First-principles data

[PBEsol] hexagonal Ti₃SiN₂ (space group P6₃/mmc, no. 194), neutral Ti-site vacancy (V_Ti) (3-fold site), vs. pure elements, 48 atoms/cell: E_f = 3.28 eV
[rVV10] HfZr3Cl8 (space group Cm): crystal density = 4.638 g cm⁻³, ⟨dNN⟩ = 2.616 Å, a-axis length = 11.79 Å, cell length b = 6.832 Å, cell parameter along the c axis = 7.158 Å, β (conventional cell) = 114.0 degrees
[LDA] orthorhombic PuOsB₄ (space group Cmmm, no. 65), Cu-for-Os substitution (Cu_Os), substitution level 1/4 (remark: not the ground state): average DOS within approximately ±0.4 eV of the Fermi level = 0.905 states/eV per atom, spin polarization P close to the Fermi level = 77.04 %, M_tot per cell = 17.68 μ_B, largest local magnetic moment (spin contribution) = 4.130 μ_B
[PET-OMat-S (machine-learned potential)] rhombohedral Mg₂Au₄CuSn(101̄0) surface (space group R3̄m, no. 166), 5.3-Å-thick slab: surface energy γ = 0.65 J/m2